tetragonal (P42/nmc) HfO2 with Ce on 12.5% of the cation sites, the dopants occupying adjacent cation planes in turn, normal to the c axis of the polar phase, σ = 0, Hf28Ce4O64 supercell | PBEsol (remark: not checked against measurements; the tetragonal cell is distorted, and is tetragonal only on average) | one third of the trace of the optical dielectric tensor: 5.56
tetragonal (P42/nmc) Hf0.5Zr0.5O2 with La on 12.5% of the cation sites and Ta on 12.5% of the cation sites, stress-free, one quasi-random Hf12Zr12La4Ta4O64 cell | LDA (remark: not checked against measurements; the tetragonal cell is distorted, and is tetragonal only on average; the atoms moved further after the cell was relaxed, which leaves some stress) | one third of the trace of the optical dielectric tensor: 5.41
(Al,Ce):HfO2, tetragonal P42/nmc, 6.25% Al plus 3.12% Ce cation-site substitution with compensating vacancies on 1.56% of O sites, zero stress, one Hf29Al2CeO63 special quasirandom structure (SQS) | r2SCAN+rVV10 (remark: not checked against measurements; the tetragonal cell is distorted, and is tetragonal only on average) | one third of the trace of the optical dielectric tensor: 4.69
(Gd,Ce):ZrO2, tetragonal P42/nmc, 6.25% Gd plus 3.12% Ce cation-site substitution with compensating vacancies on 1.56% of O sites, zero stress, one Zr29Gd2CeO63 special quasirandom structure (SQS) | PBEsol (remark: not checked against measurements) | one third of the trace of the optical dielectric tensor: 5.59
monoclinic HfO2, space group P21/c, doped with barium (6.25% of cation sites) and containing 3.12% compensating oxygen vacancies, zero stress, one Hf30Ba2O62 special quasirandom structure (SQS) | r2SCAN+rVV10 (remark: not checked against measurements) | one third of the trace of the optical dielectric tensor: 4.51
Pca2₁ HfO2 with Lu on 12.5% and Nb on 12.5% of the cation sites, zero stress, one Hf24Lu4Nb4O64 special quasirandom structure (SQS) | r2SCAN+rVV10 (remark: not checked against measurements) | one third of the trace of the optical dielectric tensor: 4.91
o-ZrO2:Ce (Pca2₁, 12.5% of cations) with the dopants filling successive neighbouring cation planes stacked along [010], σ = 0, Zr28Ce4O64 supercell | HSE06 (remark: not checked against measurements) | one third of the trace of the optical dielectric tensor: 4.80
Gd-doped, O-deficient tetragonal Hf0.5Zr0.5O2 (P42/nmc) with Gd on 6.25% of cation sites and compensating vacancies on 1.56% of O sites, Hf15Zr15Gd2O63 SQS supercell, one configuration, matched to the polar phase's (001) plane at 0% biaxial strain, own lowest-energy orientation | LDA (remark: not checked against measurements) | one third of the trace of the optical dielectric tensor: 5.29
ZrO2 in the monoclinic P21/c phase with Ce on 6.25% of cation sites, the dopants occupying adjacent cation planes in turn, planes perpendicular to the polar-phase b axis, σ = 0, Zr30Ce2O64 supercell | LDA (remark: not checked against measurements) | one third of the trace of the optical dielectric tensor: 5.45
polar orthorhombic (Pca21) HfO2 with Ti on 9.38% of the cation sites, stress-free, one quasi-random Hf29Ti3O64 cell | HSE06 (remark: not checked against measurements) | one third of the trace of the optical dielectric tensor: 4.53
tetragonal (P42/nmc) Hf0.5Zr0.5O2 with Si on 3.12% of the cation sites and uncompensated vacancies on 1.56% of the O sites, stress-free, one quasi-random Zr16Hf15SiO63 cell | HSE06 (remark: not checked against measurements) | one third of the trace of the optical dielectric tensor: 4.72
tetragonal (P42/nmc) ZrO2 doped with 18.8 at.% Sn (cation basis), zero stress, one Zr26Sn6O64 special quasirandom structure (SQS) | r2SCAN (remark: not checked against measurements; the tetragonal cell is distorted, and is tetragonal only on average) | one third of the trace of the optical dielectric tensor: 4.92
aluminum and germanium co-doped monoclinic Hf0.5Zr0.5O2 (P21/c) on 6.25% and 3.12% of cation sites respectively, with 1.56% of O sites vacant for charge compensation, zero stress, one Zr15Hf14Al2GeO63 special quasirandom structure (SQS) | LDA (remark: not checked against measurements) | one third of the trace of the optical dielectric tensor: 5.01
tetragonal (P42/nmc) Hf0.5Zr0.5O2 doped with W on 12.5% of the cation sites and charge-compensating vacancies on 6.25% of the cation sites, zero stress, one Zr14Hf12W4O64 special quasirandom structure (SQS) | LDA (remark: not checked against measurements; the tetragonal cell is distorted, and is tetragonal only on average) | one third of the trace of the optical dielectric tensor: 5.50
Pca2₁ HfO2 with Ca on 3.12% and Nb on 6.25% of the cation sites, zero stress, one Hf29Nb2CaO64 special quasirandom structure (SQS) | HSE06 (remark: not checked against measurements) | one third of the trace of the optical dielectric tensor: 4.48
Sm-doped polar orthorhombic Hf0.5Zr0.5O2 (Pca2₁) with Sm on 18.8% of cation sites and charge-compensating vacancies on 4.69% of O sites, zero stress, one Hf13Zr13Sm6O61 special quasirandom structure (SQS) | HSE06 (remark: not checked against measurements; the polar phase is strongly distorted; a more distorted form of the stress-free polar phase is lower) | one third of the trace of the optical dielectric tensor: 4.38